Computed values

| Formula | Space group | Case | Functional | Density of states within about 0.4 eV of the Fermi level [states/eV per atom] |
|---|---|---|---|---|
| Al3RhCa2 | R-3m, no. 166 | neutral rhodium-on-aluminum antisite (Rh_Al), 24-atom supercell | BLYP | 0.564 |